DFT results

pseudobrookite ferric titanate, (0 1 1) surface plane by r2SCAN+U → ΔE_ads(H2O) at a metal/metalloid cation site -1.09 eV, ΔE_ads(NH3) at a metal/metalloid cation site -1.23 eV, ΔΔE_ads(H2O − NH3) at a metal/metalloid ion site 0.14 eV